Calculated properties

Within DFT (PBEsol), RbAlO2 [I-42d] is found to have a reciprocal of the direction-averaged inverse hole effective mass of 1.801 m_e, an arithmetic mean of the Voigt and Reuss shear moduli of 30.29 GPa, an E_VRH of 79.80 GPa, a single-crystal elastic constant C11 of 153.2 GPa and a single-crystal elastic constant C12 of 22.76 GPa.
LaSc3N2O3 [Cm] was studied in DFT (r2SCAN) (remark: doubtful), where its reciprocal of the direction-averaged inverse hole effective mass equals 1.847 m_e.
Within r2SCAN+rVV10, YTaN2O [Pmc21] (remark: doubtful) is found to have a reciprocal of the direction-averaged inverse hole effective mass of 1.575 m_e.
ScAl2B3N6 [P31m] was studied in vdW-DF3-opt2 (remark: doubtful), where its reciprocal of the direction-averaged inverse hole effective mass equals 2.213 m_e.
Within hybrid DFT (HSE06), ordered CsLiCd0.5Hg0.5Se2 [C222] is found to have a reciprocal of the direction-averaged inverse hole effective mass of 0.638 m_e and an energy relative to the composition-weighted average of CsLiHgSe2 and CsLiCdSe2 in their I-4m2 forms of 0.653 meV per atom.
ordered WS1.5Te0.5 [C2/m] was studied in rVV10, where its reciprocal of the direction-averaged inverse hole effective mass equals 0.824 m_e, its arithmetic mean of the Voigt and Reuss shear moduli equals 34.04 GPa, its E_VRH equals 84.17 GPa and its Hill-averaged Poisson ratio equals 0.236.
Within SG4, ordered Bi2Mo0.5W0.5O6 [Cm] (remark: doubtful) is found to have a reciprocal of the direction-averaged inverse hole effective mass of 2.050 m_e.
Within DFT (PBEsol), ordered Ga2GeSe0.5S0.5 [I-4] is found to have a reciprocal of the direction-averaged inverse hole effective mass of 0.122 m_e, an arithmetic mean of the Voigt and Reuss shear moduli of 32.48 GPa, an E_VRH of 82.82 GPa, a maximum zone-centre phonon frequency ω_max of the modelled cell of 294.5 cm⁻¹, an energy relative to the composition-weighted average of Ga2GeS and Ga2GeSe in their I-42d forms of 2.392 meV per atom and a Hill-averaged Poisson ratio of 0.275.
Within rev-vdW-DF2, ordered Ga0.5Al0.5Te0.125Se0.375S0.5 [P3m1] is found to have a reciprocal of the direction-averaged inverse hole effective mass of 0.423 m_e and an energy relative to the composition-weighted average of GaAlTeS and GaAlSeS in their P3m1 forms of 1.347 meV per atom.
InSnTe [R-3m] was studied in HSE06+D3(BJ) (remark: doubtful: the gap is so narrow that the bands may be inverted), where its reciprocal of the direction-averaged inverse hole effective mass equals 0.068 m_e.
Within DFT (r2SCAN), Li4SnPbI8 [P-1] (remark: doubtful) is found to have a reciprocal of the direction-averaged inverse hole effective mass of 0.586 m_e.
Within r2SCAN+D3(BJ)+SOC, FrLi2As [Pmmn] (remark: doubtful) is found to have a reciprocal of the direction-averaged inverse hole effective mass of 0.433 m_e.
Within DFT (r2SCAN), ordered AlSb0.375P0.625 [C2] is found to have a reciprocal of the direction-averaged inverse hole effective mass of 0.361 m_e and an energy relative to the composition-weighted average of AlP and AlSb in their P42/mnm forms of 75.23 meV per atom.
Bi5SbTe2S7 [Cm] was studied in r2SCAN+D3(BJ), where its reciprocal of the direction-averaged inverse hole effective mass equals 0.486 m_e and its energy relative to the composition-weighted average of Bi5SbTe9 and Bi5SbS9 in their Cm forms equals -7.188 meV per atom.
In3Al2B3P8 [P222] was studied in DFT (PBEsol), where its reciprocal of the direction-averaged inverse hole effective mass equals 0.241 m_e.
GaAlTe3 [Cc] was studied in DFT (r2SCAN), where its reciprocal of the direction-averaged inverse hole effective mass equals 0.357 m_e.